Calculations on C3H6KO7P in P212121 with HSE06 hybrid DFT yield a theoretical direct band gap of 6.71 eV and a theoretical electronic band gap E_g with SOC included of 6.71 eV.